Computed values

nickel rhodium phosphide Ni2RhP [I-42m]; r²SCAN; net magnetic moment 0.0 μB/atom
lead titanium oxide PbTi2O6 [C2/m]; HSE06; net magnetic moment 0.0 μB/atom
Mn-Fe-Co compound MnFe5Co6 [Immm]; r²SCAN+DMFT at 600 K with a fixed double counting; magnetic ions' share of the states at the poorer edge of the gap by DMFT, taken as 0 if there is no gap or a wide band sets it 0.00 %
Cu3VO6 [Cmc21]; r²SCAN+U; volume 13 Å³/atom